First-principles data

When the GaAs(110)/AlAs(110) interface is calculated with r²SCAN+rVV10, the work of interfacial separation is 1.83 J m-2, the shortest nearest-neighbor distance across the interface is 2.45 angstrom and the potential step due to the interface dipole is 0.0765 eV.
We ran a learned potential, on a structure that it relaxed and DFT didn't on Hf5Al3N in P63/mcm (partner: MgO(001)) and found that its interfacial adhesion work W_adh with MgO(001) (relaxed and evaluated with an ML potential, without DFT relaxation) is 0.82 J m-2 and its wetting ratio with the (001) surface of MgO predicted by a machine-learning force field on a geometry optimised by that force field and not by DFT is 0.18.
We ran r²SCAN+rVV10 with HSE06 band edges on I4/mcm Ta2Ni(101) on F-43m BN(110) (remark: this method failed a lab check: a barrier's change between two metals on one substrate) and found that its barrier height Φ_Bn is 2.99 eV and its barrier height Φ_Bp is 2.80 eV.
We ran r²SCAN+rVV10 on the hexagonal MoS2(0001)/MgF2(100) interface, lattice match 2 and found that its work of interfacial separation is 0.197 J m-2, its shortest nearest-neighbor distance across the interface is 3.01 angstrom and its potential step due to the interface dipole is 0.0204 eV.
When HfS2 on MoSeS is calculated with r²SCAN+rVV10 with HSE06 band edges (remark: this method failed a lab check: barrier for holes), the valence band offset (MoSeS relative to HfS2) is 0.574 eV.
We ran r²SCAN on the InAs(110)/Y interface and found that its interfacial energy is -3.99 J m-2.
When the ZrRu(100)/ZrN(100) interface is calculated with r²SCAN+rVV10, the work of interfacial separation is 5.13 J m-2, the shortest nearest-neighbor distance across the interface is 2.11 angstrom and the work function difference (ZrRu minus ZrN) is 1.94 eV.
When the GaAsP (P content 50%)/Zn0.75Mg0.25S0.625Se0.375 interface on GaAs0.5P0.5(110) is calculated with HSE06 with spin–orbit coupling (remark: this method failed a lab check: barrier for electrons), the conduction band offset (Zn0.75Mg0.25S0.625Se0.375 relative to GaAs0.5P0.5) is -0.254 eV.
We ran r²SCAN on Ti2SnO in P63/mmc and found that its formation energy is -1.4 eV atom⁻¹.
When an Ag(111) contact on TeO3(0001) is calculated with r²SCAN+rVV10 with HSE06 band edges (remark: this method failed a lab check: a barrier's change between two metals on one substrate), the barrier height Φ_Bn is -0.103 eV and the barrier height Φ_Bp is 3.25 eV.
We ran r²SCAN+rVV10 on the Sb(0001)/HgF2(111) interface (remark: this method failed a lab check: work of separation) and found that its work of interfacial separation is 0.898 J m-2.
We ran r²SCAN+rVV10 on the Al(111)–ML GeS interface and found that its work per unit area to rigidly separate the interface is 0.572 J m-2, its height of the monolayer above the substrate surface is 2.80 angstrom, its WF of the contact is 4.11 eV and its vacuum-level shift ΔE_vac upon sheet adsorption is 0.101 eV.
We ran r²SCAN+rVV10 on the LuMg(110)/SrBi2O4(100) interface (remark: this method failed a lab check: work of separation) and found that its work of interfacial separation is 0.823 J m-2.
When the Sb(0001)–ML PdSe2 interface is calculated with r²SCAN+rVV10 with HSE06 band edges (remark: this method failed a lab check: a barrier's change between two contacts, against spectra), the barrier height Φ_Bn is 0.787 eV and the barrier height Φ_Bp is 1.46 eV.
When the Ta2GaC(0001)/Sr(10-10) interface is calculated with r²SCAN+rVV10, the work of interfacial separation is 2.55 J m-2, the shortest nearest-neighbor distance across the interface is 2.98 angstrom and the work function difference (Ta2GaC minus Sr) is 1.86 eV.
We ran r²SCAN+rVV10 on the PbSe(110)/MgTe2O5(001) interface and found that its work of interfacial separation is 0.331 J m-2, its shortest nearest-neighbor distance across the interface is 2.79 angstrom and its potential step due to the interface dipole is 0.365 eV.